First-principles data

1. F6KPa (space group #163): DFT (r2SCAN) volume per atom 26 A^3/atom
2. As3CeNi5 (space group #63): the free ion's multiplets μ_eff (free f ion, 300 K) 2.6 μB
3. F3V (space group #167): DFT (r2SCAN) net spin moment 0.5 Bohr magnetons per atom
4. Cs2Ni3S4 (space group Fmmm): r2SCAN+rVV10 ρ_calc 4.47 g/cm3, energy relative to the most stable decomposition products -99 meV/atom, cohesive energy 4.09 eV atom⁻¹